{"compound": "Eu1 K1 Na1 Nb1 O5", "space_group": "#129", "method": "MACE-MPA-0+D3(BJ) (machine-learned potential)", "formation energy [eV/atom]": -2.6}
{"compound": "Cd2 Cs1 K1 P2", "space_group": "#164", "method": "DFT-r2SCAN", "formation energy [eV/atom]": -0.5}
{"compound": "Bi1 Ge1 Y1", "space_group": "#63", "method": "SevenNet-0 (machine-learned potential)", "formation energy [eV/atom]": -0.6}
{"compound": "Al5 Ga1 In2 S4 Te4", "space_group": "#8", "method": "PET-OMAD-S+D3(BJ) (machine-learned potential)", "formation energy [eV/atom]": -0.4}
{"compound": "Fe1 Nb1 P1", "space_group": "#62", "method": "DFT (LDA)", "formation energy [eV/atom]": -1.1}
{"compound": "As2 Sr4 Te1", "space_group": "#227", "method": "WC", "formation energy [eV/atom]": -1.2}
{"compound": "Br2 I4 Nb1 Rb2", "space_group": "#12", "method": "vdW-DF3-opt2", "remark": "doubtful: it includes the strain energy of another functional's geometry", "formation energy [eV/atom]": -1.4}
{"compound": "Sc3 Si1 Zr5", "space_group": "#42", "method": "optB88-vdW", "remark": "doubtful: it includes the strain energy of another functional's geometry", "formation energy [eV/atom]": -0.1}
{"compound": "Se4 Sn1 Ta1", "space_group": "#12", "method": "HSE06+D3(BJ)", "remark": "doubtful: it includes the strain energy of another functional's geometry", "formation energy [eV/atom]": -0.6}
{"compound": "Al3 Cu1 Hf3 Ir2", "space_group": "#189", "method": "PET-OMat-S (machine-learned potential)", "formation energy [eV/atom]": -0.8}
{"compound": "Ti2V2Ir", "space_group": "I4/mmm", "method": "DFT (LDA)", "remark": "doubtful: it includes the strain energy of another functional's geometry", "formation energy [eV/atom]": -0.4}
{"compound": "t-sodium thioantimonate", "method": "DFT-r2SCAN", "formation energy [eV/atom]": -1.0}
{"compound": "Mn8CN", "space_group": "Fm-3m", "method": "DFT-r2SCAN", "formation energy [eV/atom]": -0.1}
{"compound": "Ag2 S3 Te1", "space_group": "#9", "method": "DFT-r2SCAN", "formation energy [eV/atom]": -0.1}
{"compound": "C3 Cu2 S3", "space_group": "#2", "method": "revTPSS", "remark": "doubtful: it includes the strain energy of another functional's geometry", "formation energy [eV/atom]": 0.1}
{"compound": "Ag1 Ga3 La2 Pd3 Pt1", "space_group": "#8", "method": "PET-OMat-S (machine-learned potential)", "formation energy [eV/atom]": -0.8}
{"compound": "As1 Ba1 Ca1 F1", "space_group": "#129", "method": "DFT-HSE06", "formation energy [eV/atom]": -2.3}
{"compound": "Al1 Cu1 Ti2", "space_group": "#11", "method": "PET-OMat-S (machine-learned potential)", "formation energy [eV/atom]": -0.2}
{"compound": "Gd2S3-type Y2O3", "space_group": "Pnma", "method": "DFT-r2SCAN", "formation energy [eV/atom]": -3.8, "experiment": "Y2O3 (Ia-3): formation enthalpy -1905.3 kJ/mol (298 K)"}
{"compound": "Li2MgZrS4", "space_group": "P2/m", "method": "DFT-PBEsol", "formation energy [eV/atom]": -1.5}
{"compound": "Ag1 Al4 Au2 Pt1", "space_group": "#4", "method": "DFT (LDA)", "remark": "doubtful: it includes the strain energy of another functional's geometry", "formation energy [eV/atom]": -0.5}
{"compound": "Cu1 Fe2 Zr2", "space_group": "#15", "method": "OFR2", "remark": "doubtful: it includes the strain energy of another functional's geometry", "formation energy [eV/atom]": -0.1}
{"compound": "TiNi3", "space_group": "P63/mmc", "method": "DFT-PBEsol", "formation energy [eV/atom]": -0.5, "experiment": "TiNi3 (hexagonal, P63/mmc): formation enthalpy -33.5 kcal/mol (298 K)"}
{"compound": "In3 Mg4", "space_group": "#176", "method": "DFT (LDA)", "remark": "doubtful: it includes the strain energy of another functional's geometry", "formation energy [eV/atom]": -0.1}